First-principles data

r²SCAN run on Sr2Au6Ge in #225 finished: crystallographic density D_x = 11.75 g cm⁻³, mean nearest-neighbor separation = 2.749 Å, unit cell dimension a = 9.315 Å, average distance from the Ge site to its 6 nearest neighbors = 2.590 Å